monoclinic La6CoIr2 (P2_1/c) by DFT-r2SCAN => electrons per atom (filled shells, Ir 5d) 8.0, band centre from the Fermi level (filled shells, Ir 5d) -2.64 eV
monoclinic Y6SnBi2Te3 (C2/m) by r²SCAN+rVV10 => states at the Fermi level per eV per atom of its element (Y 4d) 0.50, states at the Fermi level per eV per atom of its element (Sn 5s) 0.003, states at the Fermi level per eV per atom of its element (Sn 5p) 0.096, states at the Fermi level per eV per atom of its element (Bi 6s) 0.003, states at the Fermi level per eV per atom of its element (Bi 6p) 0.084, states at the Fermi level per eV per atom of its element (Te 5s) 0.004
hexagonal Fe6Ge2B (P-62m) by DFT-r2SCAN => magnetisation 1.56 T, spin polarisation at Fermi level -72 %
monoclinic CrTiTe4 (C2/m) by r²SCAN+rVV10 => resistivity times mean free path along worst axis 52.9 ×10⁻¹⁶ Ω m², spin polarisation of current 3 %